monoclinic NiCu5 [C2/m] by r²SCAN → V/N 11.3 A^3/atom